First-principles data

chalcostibite CuSbS2, at 300 K / r²SCAN+rVV10 / frequency below which heat is carried (50%) 37 cm-1 / frequency below which heat is carried (90%) 71 cm-1
CsSbClF3 [#121] / DFT-r2SCAN (remark: has imaginary modes) / most imaginary phonon frequency -19 cm-1 / highest phonon frequency 574 cm-1 / highest longitudinal phonon frequency at gamma 573 cm-1
Li3P7 [#19], free carriers (electrons) / HSE06 with spin–orbit coupling / Seebeck coefficient at 900 K (doping 1e+18 per cm³) -762 μV/K / Seebeck coefficient at 900 K (doping 1e+19 per cm³) -563 μV/K / Seebeck coefficient at 900 K (doping 1e+20 per cm³) -365 μV/K / Seebeck coefficient at 900 K (doping 1e+21 per cm³) -170 μV/K
SrCa5S6 [#12], at 300 K / DFT-r2SCAN / lattice thermal conductivity (a) 9.8 W/(m K) / lattice thermal conductivity (b) 9.3 W/(m K) / lattice thermal conductivity (c) 10 W/(m K)
YMoN3 [#40] / DFT-r2SCAN / isochoric specific heat at 298 K 0.406 J/(g K)
La2GaAlO6 [#12], free carriers (electrons) / r²SCAN with spin–orbit coupling / Seebeck coefficient at 900 K (doping 1e+18 per cm³) -599 μV/K / Seebeck coefficient at 900 K (doping 1e+19 per cm³) -402 μV/K / Seebeck coefficient at 900 K (doping 1e+20 per cm³) -212 μV/K / Seebeck coefficient at 900 K (doping 1e+21 per cm³) -70 μV/K
V2O3F [#38] / r²SCAN+U / vibrational free energy (50 K) 70 meV/atom / vibrational free energy (100 K) 69 meV/atom / vibrational free energy (200 K) 63 meV/atom / vibrational free energy (298 K) 50 meV/atom / vibrational free energy (600 K) -26 meV/atom / vibrational free energy (1000 K) -183 meV/atom
La2MgNbO6 [#14] / DFT-r2SCAN (remark: without LO-TO splitting) / highest zone-center phonon frequency 687 cm⁻¹